Calculated properties

1. hydroxylated monoclinic HfO₂(1̄11) surface (2.3 terminal OH/nm², 2.3 bridging OH/nm²), surface Hf atom (bonded to 6 O, and to N of the adsorbate; 1.7 Å below the adsorbate-free surface's top heavy atom) beside intact adsorbed NH, coverage 0.76 per nm²: HSE06 ΔSCF on r²SCAN+rVV10 geometries (remark: its lab check passed, but had no case like this; less sure for a transition metal in a compound) Hf 4f7/2 chemical shift referenced to the substrate's own Hf 4f7/2 line -0.09 eV